At the LDA (VWN) level, CsGeP (space group P3m1, trigonal) (remark: doubtful) shows an electron effective mass of 0.28 mₑ. According to MACE-MPA-0 (machine-learned potential), L12 InNi3 (remark: without LO-TO splitting) has a highest phonon wavenumber at q = 0 (without LO–TO splitting) of 231 1/cm. At the PET-OMat-S (machine-learned potential) level, ordered Mg0.5Cd0.5GeAs2 (space group I-4, tetragonal) shows an atomic volume of 26.0 Å³ per atom. At the SCAN+rVV10 level, YAuAl2 (space group Cmcm) shows a theoretical energy gap of 0.00 eV. According to MS0, InLa7 (space group Fm-3m, cubic) ([110] axis strained uniaxially by +4.5%) has an atomic volume of 33.9 Å³ per atom. At the r2SCAN meta-GGA level, ordered ZnS0.5Te0.5 (space group R3m, rhombohedral) (remark: without LO-TO splitting) shows a highest phonon wavenumber at q = 0 (without LO–TO splitting) of 326 1/cm. At the MACE-MPA-0 (machine-learned potential) level, Al2MoNi (space group Fm-3m, cubic) (+3% (001) biaxial strain) shows an atomic volume of 13.6 Å³ per atom. At the rVV10 level, BaSrGe4As4 (space group P2/m) shows a lowest optical phonon frequency at Γ (imaginary shown as negative) of 55.62 1/cm. At the PBEsol+D3(BJ) level, ordered In0.5Ga0.5S0.75Se0.25 (space group P3m1, trigonal) shows a theoretical energy gap of 0.89 eV. According to MACE-MPA-0 (machine-learned potential), BrIOSr2 (space group Ima2, orthorhombic) (+0.75% (100) biaxial strain) has a strain-induced change in total energy of 0.532 meV per atom and a mean biaxial stress (tension positive) of 0.358 GPa. According to DFT (PBEsol), CaLaRhCu (space group Amm2) (remark: without LO-TO splitting) has a highest phonon wavenumber at q = 0 (without LO–TO splitting) of 189 1/cm. At the PET-OMat-S (machine-learned potential) level, Rb4Li4TeSe3 (space group I4mm) shows a transverse sound velocity v_t of the polycrystalline aggregate of 1.869 km s⁻¹ and a Debye temperature from elastic constants of 201.3 K. At the rVV10 level, As2Sn2Te5 (space group P-3m1, trigonal) (+2% biaxial (0001) strain at constant perpendicular cell length) shows a theoretical energy gap of 0.15 eV. According to DFT (PBEsol), Mo3Nb4Ru (space group P4/mmm, tetragonal) has a lowest optical phonon frequency at Γ (imaginary shown as negative) of 65.56 1/cm, a phonon-limited in-plane resistivity ρ_ab at room temperature of 8.955 uOhm cm, a phonon-limited electrical resistivity ρ_c at room temperature of 15.77 uOhm cm, a total EPC strength λ of 0.371 and an electron mean free path at room temperature of 10.48 nm. At the HSE06 hybrid DFT level, Ag2Br4Pb (space group C2/m, monoclinic) (+1.5% biaxial (010) strain at constant perpendicular cell length) (remark: doubtful: the k-points may have missed a band edge, or a crossing of bands) shows a theoretical energy gap of 3.47 eV. At the PET-OMat-S (machine-learned potential) level, Gd3RbS6Tl2 (space group C2/m, monoclinic) shows a bulk elastic modulus of 43 GPa. According to PBEsol+D3(BJ), CaSSe2Zn2 (space group I-4m2, tetragonal) has an atomic volume of 23.9 Å³ per atom. At the DFT-LDA level, TlGeI3 (space group R-3) (remark: doubtful: it includes the strain energy of another functional's geometry) shows a ΔH_f of -0.68 eV per atom. At the HSE06 hybrid DFT level, BaIn2O4 (space group I4_1/amd, tetragonal) shows a lowest optical phonon frequency at Γ (imaginary shown as negative) of 102.9 1/cm. According to PBEsol on HSE06 bands + SOC, Be2CaP2 (space group P-3m1, trigonal) has an orientation-averaged electron mobility at room temperature of 90.13 cm²/Vs, a mobility of electrons within the basal plane at room temperature of 130.0 cm²/Vs, a c-axis electron mobility μ_n (300 K) of 10.47 cm²/Vs, a hole mobility μ_h at room temperature (averaged over directions) of 235.8 cm²/Vs, a μ_h (⊥ c, 300 K) of 277.3 cm²/Vs and a mobility of holes in the c direction at room temperature of 153.0 cm²/Vs. At the WC level, CdHg2Te3 (space group P3m1, trigonal) (remark: doubtful: it includes the strain energy of another functional's geometry) shows a ΔH_f of -0.23 eV per atom. According to r2SCAN+SOC, Ag2Cl6GaNa (space group R3, rhombohedral) has an atomic volume of 22.8 Å³ per atom. According to HSE12s, AlB4N4P (space group R3m, rhombohedral) has a theoretical energy gap of 0.54 eV. At the DFT (PBEsol) level, AgCu4Ti (space group F-43m, cubic) (remark: without LO-TO splitting) shows a highest phonon wavenumber at q = 0 (without LO–TO splitting) of 367 1/cm.